DFT results

Compound  System  Method  Remark  Result
junction between In0.3125Ga0.6875P0.5625Sb0.4375 and Al0.875Ga0.125As0.625Sb0.375, coherently strained to (001)-oriented In0.4375Al0.5625As  -  HSE06 + SOC  -  CBO (second layer relative to the first layer) 0.242 eV; VBO (first layer relative to the second layer) 0.329 eV; calculated E_g(first layer) 0.985 eV; calculated E_g(second layer) 1.556 eV
TiSi/Ga2AsP(001) stack  -  r2SCAN with HSE06 band edges  this method failed a lab check: a barrier's change between two contacts on one III–V crystal; this method failed a lab check: a barrier's change between two nitrides or other such compounds on Si or Ge  Schottky barrier to the conduction band 0.94 eV; Schottky barrier to the valence band 0.87 eV
TiCoSb(110) [F-43m] with a Sr2Ta2O7(010) [Cmcm] overlayer  -  r2SCAN+rVV10 with HSE06 band edges  -  VBO (film relative to the substrate) -3.52 eV; CBO (film relative to the substrate) -0.56 eV
Ti3AlC2(0001) [P63/mmc]/TiO2(112) [I41/amd] interface  -  r2SCAN+rVV10  -  minimum interfacial distance 2.04 Å; interfacial dipole energy -0.76 eV
TiCu/CdZnTe2(110) stack  -  r2SCAN with HSE06 band edges  this method failed its lab check  Schottky barrier to the conduction band 0.50 eV; Schottky barrier to the valence band 0.97 eV
Cu2SnS3(010) [Cc] with a Na3PaF8(110) [I4/mmm] overlayer  -  r2SCAN+rVV10 with HSE06 band edges  -  VBO (film relative to the substrate) -4.45 eV; CBO (film relative to the substrate) 1.25 eV
ErH2 on 4H-SiC(0001)  -  r²SCAN  -  interfacial energy 1.62 J/m²
PdIn/AlGaN2(0001) stack  -  r2SCAN with HSE06 band edges  this method failed its lab check  Schottky barrier to the conduction band 1.74 eV; Schottky barrier to the valence band 2.44 eV
Fe3O4(100) [Fd-3m]/Ga2O3(100) [C2/m] interface  -  r2SCAN+rVV10  this method failed a lab check: work of separation  work of separation W_sep 1.78 J/m²
Be2C(111) [Fm-3m]/CdTe(111)B [F-43m] interface  -  r2SCAN+rVV10  -  work of separation W_sep 0.56 J/m²; minimum interfacial distance 2.32 Å; interfacial dipole energy -0.59 eV
Cu3Ge(001) [Pmmn]/CsO(010) [Immm] interface  -  r2SCAN+rVV10  this method failed a lab check: work of separation  work of separation W_sep 0.87 J/m²
junction between Ba0.5Pb0.5HfO3 and CaZrO3, coherently strained to (001)-oriented Sr0.5Ca0.5ZrO3  -  a dielectric-dependent hybrid + SOC  this method failed a lab check: barrier for electrons  CBO (second layer relative to the first layer) 1.230 eV
MgWO4(010) [P2/c] with a PtO2(100) [Pnnm] overlayer  -  r2SCAN+rVV10 with HSE06 band edges  -  VBO (film relative to the substrate) 1.53 eV; CBO (film relative to the substrate) -1.17 eV
junction between Hg0.5Zn0.5Se0.5Te0.5 and GaSb, coherently strained to (110)-oriented GaSb  -  HSE06 + SOC  -  VBO (first layer relative to the second layer) -0.721 eV; calculated E_g(first layer) 0.671 eV; calculated E_g(second layer) 0.593 eV
substitutional Ge impurity (Al or Ga site) at the Al0.5Ga0.5As/GaAs(001) interface  1.56×10¹⁴ per cm²  r²SCAN  -  interface segregation energy with respect to a bulk-like site in GaAs -0.04 eV; interface segregation energy with respect to a bulk-like site in Al0.5Ga0.5As 0.02 eV; E(dopant in Al0.5Ga0.5As) − E(dopant in GaAs) -0.06 eV
Ca3Ti2O7(100) [Cmc21] contacted by PrCd(100) [Pm-3m]  -  r2SCAN+rVV10 with HSE06 band edges  this method failed a lab check: a barrier's change between two metals on one substrate; 4f levels left out  Schottky barrier to the conduction band 0.18 eV; Schottky barrier to the valence band 3.85 eV